PuCoSn (P-62m); r2SCAN meta-GGA; saturation magnetization: 0.86 T; spin polarization P at the Fermi energy: 71 %
Hf3Fe8Al (R3m); r2SCAN meta-GGA; Hf spin moment magnitude (with SOC): 0.54 Bohr magnetons; Fe spin moment magnitude (with SOC): 2.38 Bohr magnetons; total spin magnetic moment with spin-orbit coupling: 15.03 μB per formula unit